At the PBE0-D3(BJ)/SMD//B3LYP-D4 level, the aq. reaction producing HF + Ge(OH)3(OOH) from H2O2 + GeF(OH)3 (1 M in pure H2O, no dissociation, no explicit solvent waters) (remark: checked against only a few measurements; the continuum hydrates HF too weakly) shows a ΔG_rxn at 25 °C of 42.7 kJ/mol.